crystal	space group	case	theory	remark	smallest-magnitude principal value of the ⁶⁹Ga hyperfine tensor [MHz]	⁶⁹Ga A-tensor eigenvalue of intermediate magnitude [MHz]	⁶⁹Ga A-tensor eigenvalue of largest magnitude [MHz]
zinc-blende GaAs	F-43m	O on As's site next to Si on As's site, charge -1, spin 1/2, about C1 symmetry, nucleus: Ga with 4 As at 2.45 to 2.46 Å, 4.05 Å from the atom with the most spin, the lower in isotropic coupling's size of 2 such	HSE06 hybrid DFT	this charge is never the stable one; the isotropic part lacks core polarization	112	114	130
hexagonal gallium nitride	-	phosphorus-iron pair (P_N–Fe_Ga), charge 0, spin 5/2, about C3v symmetry, nucleus: Ga with 3 N at 1.93 to 1.94 Å and 1 P at 2.22 Å, 3.69 Å from the atom with the most spin, mean of 3 alike	HSE06 hybrid DFT	the isotropic part lacks core polarization	3.12	3.76	7.41